First-principles data

crystal, space group, method, m*_h (∥ [101]) [m_0], m_h* (∥ b) [m_0]
C21H15FO2S, P21, r2SCAN+rVV10, 1.9, 5.3